Q: What does PBEsol+DMFT at 600 K with a fixed double counting give for VRuAs (space group P-62m) (double counting: fixed, bands: pbesol, kelvin: 600)?
A: The DMFT magnetic-ion character of the band-edge states (lesser of the two edge values, 0 if there is no gap or a broad band defines it) is 0.00 %.